[HISS] zinc-blende GaP (No. 216), As on the Ga site, M_tot = 0 μ_B at q = +2, M_tot = 1 μ_B at q = +1 (remark: the same atoms are lower as another defect): configuration coordinate displacement ΔQ for the +2/+1 transition = 1.48 amu^½ Å, largest shift in atomic position between the relaxed +2 and +1 charge states = 0.10 Å
[LAK on r2SCAN geometries] amorphous Ga-Zn oxide (Ga:Zn = 2:1), Ga atom (bonded to 4 O; 3.47 Å from the defect) at interstitial H (charge +1; as a hydroxyl; nearest metals Ga at 2.4 Å, Zn at 2.5 Å, Ga at 2.6 Å, Ga at 3.0 Å and Ga at 3.1 Å) (remark: such values missed their lab check; a learned potential made the glass): C_Q(⁷¹Ga) = -15.6 MHz